Simulation summary

Within HSE06+D3, trigonal Al4Se3SCl4 (P3m1) is found to have a VRH shear modulus G of 10.77 GPa, a VRH-averaged elastic modulus E of 27.39 GPa, a single-crystal elastic constant C11 of 78.34 GPa, a single-crystal elastic constant C12 of 22.45 GPa, a single-crystal elastic constant C13 of 3.12 GPa and a single-crystal elastic constant C33 of 17.62 GPa.
Within PET-OMAD-S (machine-learned potential), orthorhombic IrMo2ReTa4 (Pmmm) is found to have a VRH shear modulus G of 105.0 GPa, a VRH-averaged elastic modulus E of 276.3 GPa, a highest Γ-point phonon frequency of the simulation cell of 231.3 cm-1, a Hill-averaged Poisson ratio of 0.315, a longitudinal wave velocity of the polycrystalline aggregate of 4.829 km s⁻¹ and a vt (polycrystal) of 2.508 km s⁻¹.
Within MACE-MPA-0 (machine-learned potential), orthorhombic Ru3Ir2Cr (Amm2) is found to have a VRH shear modulus G of 191.4 GPa, a VRH-averaged elastic modulus E of 484.6 GPa, a highest Γ-point phonon frequency of the simulation cell of 256.3 cm-1, a CrRu5–CrIr5 mixing energy (Amm2 endmembers as reference) of -42.44 meV atom⁻¹, a Hill-averaged Poisson ratio of 0.266 and a longitudinal wave velocity of the polycrystalline aggregate of 6.368 km s⁻¹.
trigonal ZrGe2O6 (P-31m) was studied in DFT-PBEsol, where its VRH shear modulus G equals 117.9 GPa, its VRH-averaged elastic modulus E equals 301.0 GPa, its single-crystal elastic constant C11 equals 398.4 GPa, its single-crystal elastic constant C12 equals 163.8 GPa and its single-crystal elastic constant C13 equals 152.0 GPa.
monoclinic HgPbBaO2Br2 (Cm) was studied in DFT-PBEsol, where its VRH shear modulus G equals 14.69 GPa, its VRH-averaged elastic modulus E equals 38.68 GPa, its Hill-averaged Poisson ratio equals 0.316, its longitudinal wave velocity of the polycrystalline aggregate equals 2.753 km s⁻¹ and its vt (polycrystal) equals 1.428 km s⁻¹.
Within PET-OMat-S (machine-learned potential), IrAgPtNiAl4 (Amm2) is found to have a VRH shear modulus G of 36.91 GPa, a VRH-averaged elastic modulus E of 101.9 GPa, a highest Γ-point phonon frequency of the simulation cell of 378.8 cm-1, an IrPt2NiAl4–IrAg2NiAl4 mixing energy (I4mm endmembers as reference) of 7.748 meV atom⁻¹, a Hill-averaged Poisson ratio of 0.381 and a longitudinal wave velocity of the polycrystalline aggregate of 4.464 km s⁻¹.
Fe5Pd7 (C2/m) was studied in MEAM (force field), where its VRH shear modulus G equals 44.43 GPa, its VRH-averaged elastic modulus E equals 122.5 GPa, its Hill-averaged Poisson ratio equals 0.379, its longitudinal wave velocity of the polycrystalline aggregate equals 4.711 km s⁻¹, its vt (polycrystal) equals 2.081 km s⁻¹ and its Debye temperature from elastic wave velocities equals 291.5 K.
Within DFT-PBEsol, rhombohedral Mn2GaLiO6 (R3) is found to have a VRH shear modulus G of 111.7 GPa, a VRH-averaged elastic modulus E of 280.6 GPa, a single-crystal elastic constant C11 of 348.2 GPa and a single-crystal elastic constant C12 of 124.4 GPa.
Within MACE-MPA-0 (machine-learned potential), rhombohedral ZnAgPdBa (R3m) is found to have a VRH shear modulus G of 17.20 GPa, a VRH-averaged elastic modulus E of 45.08 GPa, a single-crystal elastic constant C11 of 78.73 GPa, a single-crystal elastic constant C12 of 38.95 GPa, a single-crystal elastic constant C13 of 19.41 GPa and a single-crystal elastic constant C33 of 55.56 GPa.
monoclinic Cu2LiNaRb2As2 (Pm) was studied in DFT-PBEsol, where its VRH shear modulus G equals 10.50 GPa, its VRH-averaged elastic modulus E equals 26.99 GPa, its highest Γ-point phonon frequency of the simulation cell equals 300.1 cm-1, its RbNaCuAs–RbLiCuAs mixing energy (P21/m endmembers as reference) equals 14.57 meV atom⁻¹, its Hill-averaged Poisson ratio equals 0.285 and its longitudinal wave velocity of the polycrystalline aggregate equals 3.042 km s⁻¹.
trigonal Cu7Pd2 (P-31m) was studied in MEAM (force field), where its VRH shear modulus G equals 47.19 GPa, its VRH-averaged elastic modulus E equals 128.5 GPa, its single-crystal elastic constant C11 equals 232.4 GPa, its single-crystal elastic constant C12 equals 123.4 GPa, its single-crystal elastic constant C13 equals 109.2 GPa and its single-crystal elastic constant C33 equals 247.1 GPa.
monoclinic ordered ZrTe0.5Se1.5 (Cm) was studied in MACE-MPA-0 (machine-learned potential), where its VRH shear modulus G equals 28.04 GPa, its VRH-averaged elastic modulus E equals 73.30 GPa, its highest Γ-point phonon frequency of the simulation cell equals 203.9 cm-1, its ZrTe2–ZrSe2 mixing energy (C2/m endmembers as reference) equals 42.04 meV atom⁻¹, its Hill-averaged Poisson ratio equals 0.307 and its longitudinal wave velocity of the polycrystalline aggregate equals 3.895 km s⁻¹.
tetragonal CuCoTi2 (P4mm) was studied in SevenNet-l3i5 (machine-learned potential) (remark: doubtful: it relaxed to a cell whose proportions differ from the given one's by over 8%), where its VRH shear modulus G equals 55.83 GPa, its VRH-averaged elastic modulus E equals 153.1 GPa, its single-crystal elastic constant C11 equals 234.3 GPa, its single-crystal elastic constant C12 equals 185.3 GPa, its single-crystal elastic constant C13 equals 167.6 GPa and its single-crystal elastic constant C33 equals 274.4 GPa.
Within PET-OMat-S (machine-learned potential), orthorhombic InCu2Ca (Pmma) is found to have a VRH shear modulus G of 29.76 GPa, a VRH-averaged elastic modulus E of 75.91 GPa, a Hill-averaged Poisson ratio of 0.276, a longitudinal wave velocity of the polycrystalline aggregate of 4.005 km s⁻¹, a vt (polycrystal) of 2.229 km s⁻¹ and a Debye temperature from elastic wave velocities of 274.3 K.
Within PET-OMat-S (machine-learned potential), orthorhombic Pt3NiS4 (Fmmm) is found to have a VRH shear modulus G of 36.47 GPa, a VRH-averaged elastic modulus E of 99.39 GPa, a highest Γ-point phonon frequency of the simulation cell of 443.1 cm-1, a PtS–NiS mixing energy (P42/mmc endmembers as reference) of 12.25 meV atom⁻¹, a Hill-averaged Poisson ratio of 0.363 and a longitudinal wave velocity of the polycrystalline aggregate of 4.383 km s⁻¹.
tetragonal Ni2Rh4Ti2B (I4/mmm) was studied in PET-OMat-S (machine-learned potential), where its VRH shear modulus G equals 88.51 GPa, its VRH-averaged elastic modulus E equals 233.3 GPa, its single-crystal elastic constant C11 equals 354.2 GPa, its single-crystal elastic constant C12 equals 134.2 GPa, its single-crystal elastic constant C13 equals 157.4 GPa and its single-crystal elastic constant C33 equals 315.4 GPa.
Within DFT-PBEsol, orthorhombic ordered BaS0.5Te0.5 (Pmmn) is found to have a VRH shear modulus G of 21.14 GPa, a VRH-averaged elastic modulus E of 53.44 GPa, a Hill-averaged Poisson ratio of 0.264, a longitudinal wave velocity of the polycrystalline aggregate of 3.662 km s⁻¹, a vt (polycrystal) of 2.074 km s⁻¹ and a Debye temperature from elastic wave velocities of 206.7 K.
Within PET-MAD-S 1.6 (machine-learned potential), rhombohedral Ga3Zn3V (R-3m) is found to have a VRH shear modulus G of 51.33 GPa, a VRH-averaged elastic modulus E of 130.0 GPa, a single-crystal elastic constant C11 of 180.2 GPa, a single-crystal elastic constant C12 of 60.84 GPa, a single-crystal elastic constant C13 of 49.01 GPa and a single-crystal elastic constant C33 of 158.0 GPa.
orthorhombic SnPtCoU2 (Pmc2_1) was studied in SevenNet-0 (machine-learned potential) (remark: doubtful: it relaxed to a cell whose proportions differ from the given one's by over 8%), where its VRH shear modulus G equals 29.39 GPa, its VRH-averaged elastic modulus E equals 81.83 GPa, its highest Γ-point phonon frequency of the simulation cell equals 223.5 cm-1, its U2Co2Sn–U2Pt2Sn mixing energy (P4/mbm endmembers as reference) equals -2.514 meV atom⁻¹, its Hill-averaged Poisson ratio equals 0.392 and its longitudinal wave velocity of the polycrystalline aggregate equals 3.388 km s⁻¹.
Within DFT-PBEsol, tetragonal Ga2AsBi (I-42d) is found to have a VRH shear modulus G of 29.38 GPa, a VRH-averaged elastic modulus E of 74.42 GPa, a single-crystal elastic constant C11 of 81.36 GPa, a single-crystal elastic constant C12 of 38.44 GPa and a single-crystal elastic constant C13 of 39.79 GPa.
Within SevenNet-0 (machine-learned potential), orthorhombic Ni3CoPt4Mn (Imm2) is found to have a VRH shear modulus G of 54.98 GPa, a VRH-averaged elastic modulus E of 151.4 GPa, a highest Γ-point phonon frequency of the simulation cell of 242.5 cm-1, a MnPt4Ni4–MnPt4Co4 mixing energy (I4/mmm endmembers as reference) of -2.450 meV atom⁻¹, a Hill-averaged Poisson ratio of 0.377 and a longitudinal wave velocity of the polycrystalline aggregate of 4.335 km s⁻¹.
triclinic Ga2AlInP2Sb2 (P1) was studied in PET-OMAD-S (machine-learned potential), where its VRH shear modulus G equals 31.16 GPa, its VRH-averaged elastic modulus E equals 79.68 GPa, its highest Γ-point phonon frequency of the simulation cell equals 403.1 cm-1, its InGa3P2Sb2–InAl3P2Sb2 mixing energy (C2 endmembers as reference) equals 1.293 meV atom⁻¹, its Hill-averaged Poisson ratio equals 0.279 and its hardness (Vickers, empirical estimate) equals 4.705 GPa.
Within PET-OMat-S (machine-learned potential), orthorhombic Pt4Ni2Fe3 (Imm2) is found to have a VRH shear modulus G of 75.40 GPa, a VRH-averaged elastic modulus E of 198.5 GPa, a highest Γ-point phonon frequency of the simulation cell of 248.2 cm-1, a Fe5Pt4–Ni5Pt4 mixing energy (I4/mmm endmembers as reference) of -50.60 meV atom⁻¹, a Hill-averaged Poisson ratio of 0.316 and a longitudinal wave velocity of the polycrystalline aggregate of 4.397 km s⁻¹.
Within MACE-MPA-0 (machine-learned potential), tetragonal Sn4IrCo3Mg4 (I-42m) is found to have a VRH shear modulus G of 18.54 GPa, a VRH-averaged elastic modulus E of 51.31 GPa, a highest Γ-point phonon frequency of the simulation cell of 250.5 cm-1, a MgCoSn–MgIrSn mixing energy (P4/nmm endmembers as reference) of 1.074 meV atom⁻¹ and a Hill-averaged Poisson ratio of 0.384.